According to HSE06, Sn2Mg25Te27 (Cm) (close pair) has a minimum distance between the two tin atoms of 4.509 Å.
According to r²SCAN, SnCd9Se8 (Cm) (middle pair) has a minimum distance between the two tin atoms of 6.950 Å.
At the r²SCAN level, Bi10Sn2Se9O12 (P1) (close pair) shows a minimum distance between the two tin atoms of 3.603 Å.
According to r²SCAN, SnAl8Sr9Si18 (C2/m) (close pair) has a minimum distance between the two tin atoms of 3.307 Å.
According to r²SCAN, SnIr4P11 (Pmm2) (close pair) has a minimum distance between the two tin atoms of 2.680 Å.
At the r²SCAN level, In3Sn2Mg19 (P1) (close pair) shows a minimum distance between the two tin atoms of 3.339 Å.